compound & space group & theory & lowest optical phonon at the zone centre (negative if imaginary) [cm⁻¹] \\
\hline
Mg2B & P-3m1, no. 164 & DFT (PBEsol) & 75.88 \\
ZrNiSi & I4/mmm & DFT (PBEsol) & 152.7 \\
AlZn2Ba2 & C2/m, no. 12 & DFT (PBEsol) & 39.12 \\
TlThTe2Br & P2_1/m, no. 11 & DFT (PBEsol) & 16.42 \\
TaRu3Ge2 & P4/mmm & PET-OMAD-S (machine-learned potential) & 73.78 \\
BiLaO2Se & P2_1/m, no. 11 & DFT (PBEsol) & 65.54 \\
Sc2In2S & R-3m & DFT (PBEsol) & 47.17 \\
PdCaGe & P2_1/c, no. 14 & PET-MAD-S 1.6 (machine-learned potential) & 58.32 \\
AgPd2Ti2 & P4/mbm, no. 127 & DFT (PBEsol) & 60.26 \\
RuTi3 & Fm-3m, no. 225 & PET-OMat-S (machine-learned potential) & 152.9 \\
Pt3Ba2 & Cmce, no. 64 & PET-OMAD-S (machine-learned potential) & 51.32 \\
IrRhCoNi & R3m & DFT (PBEsol) & 99.39 \\
Ir2RuY4 & R-3m, no. 166 & DFT (PBEsol) & 76.02 \\
Cu4Ni2Ca & I4/mmm, no. 139 & MACE-MPA-0 (machine-learned potential) & 102.9 \\
Si3Ge2Sn & Cm, no. 8 & PET-OMat-S (machine-learned potential) & 73.62 \\
TiPSe & Immm & PET-OMAD-S (machine-learned potential) & 131.5 \\
InAgTi & P6_3/mmc, no. 194 & PET-OMAD-S (machine-learned potential) & 46.30 \\
Sb6S4Se2Te3 & Cm & PET-MAD-S 1.6+D3(BJ) (machine-learned potential) & 27.81 \\
ZnAgSrSi2 & I-4m2, no. 119 & DFT (PBEsol) & 82.70 \\
MgPdAu6 & I4/mmm & EAM (force field) & 56.81 \\
Zn2Ni6N & Fm-3m, no. 225 & DFT (PBEsol) & 123.0 \\
Pt5V4Nb & P4/mmm, no. 123 & MACE-MPA-0 (machine-learned potential) & 48.06 \\
NiRh8 & I4/mmm, no. 139 & MACE-MPA-0 (machine-learned potential) & 127.8 \\
InKSbH & R3m, no. 160 & PET-OMat-S+D3(BJ) (machine-learned potential) & 79.62 \\